- Cs$_2$MnTaS$_4$ [No. 70]: r²SCAN+rVV10 shifted to the HSE06 gap refractive index for 589 nm light polarised parallel to the a-axis 1.86, refractive index for 589 nm light polarised parallel to the b-axis 2.26, c-axis refractive index at 589 nm 2.13
- C$_{12}$H$_8$CuIN$_2$ [No. 2]: r²SCAN+rVV10 shifted to the HSE06 gap index of refraction at 32° to the a-axis for a wavelength of 589 nm 1.84, RI at 589 nm (34° from the c axis) 2.31, index of refraction at 589 nm along a principal axis tilted 49° from b 2.35
- Sr3Rh4As4 [I-43m]: DFT-r2SCAN density of states at the Fermi energy 0.84 per eV per atom
- CrNi$_3$Sb$_4$ [No. 164]: DFT-r2SCAN calculated electronic band gap 0.00 eV
- La$_2$Mg$_4$NiRh [No. 38]: DFT-r2SCAN ε″ (interband, 0.5 eV) 59, ε″ (interband, 0.75 eV) 41, ε″ (interband, 1 eV) 28, ε″ (interband, 1.25 eV) 25, ε″ (interband, 1.5 eV) 22, ε″ (interband, 2 eV) 22
- TiCu$_2$Au [No. 225]: DFT-r2SCAN DOS at E$_F$ with SOC 0.51 per eV per atom
- Li$_3$MnPu$_2$Se$_6$ [No. 12]: DFT-HSE06 calculated E$_g$ (one spin channel) 3.18 eV
- In2Sn5Bi2 [C2/m]: r²SCAN+rVV10 volume per atom 28.0 Å3/atom
- Y$_6$Co$_2$Pd [No. 71]: DFT-r2SCAN density of states at the Fermi energy 0.90 per eV per atom
- BaMgPdAg [No. 160]: DFT-r2SCAN minimum magnesium–palladium bond distance d$_{min}$ 2.73 angstrom, minimum magnesium–silver bond distance d$_{min}$ 2.78 angstrom, minimum barium–palladium bond distance d$_{min}$ 3.29 angstrom
- Hf$_2$CuGa$_3$ [No. 8]: DFT-r2SCAN maximum ρλ over the transport axes 25.4 ×10⁻¹⁶ Ω m²
- K$_2$AgGa$_3$F$_{12}$ [No. 166]: DFT-r2SCAN electron effective mass 0.58 m₀
- HfFeH3 [Cmcm]: DFT-r2SCAN b-axis electron effective mass 0.74 m₀, electron effective mass along the a axis 1.2 m₀, electron m* (∥ c) 1.9 m₀
- CuB2S4O16 [P-1, triclinic]: DFT-r2SCAN modulus of the boron nuclear quadrupole coupling e²Qq/h 0.283 MHz, maximum boron nuclear quadrupole resonance (NQR) frequency 0.142 MHz
- Ca$_2$AsP [No. 156]: DFT-HSE06 calculated smallest direct gap 1.64 eV, calculated band gap including spin-orbit coupling 0.47 eV
- Ni$_5$Pt$_2$Cu$_2$ [No. 12]: DFT-r2SCAN magnitude of the Ni spin magnetic moment with spin-orbit coupling 0.78 μ_B, magnitude of the Pt spin magnetic moment with spin-orbit coupling 0.26 μ_B, total m$_s$ (with SOC) 4.11 μB per formula unit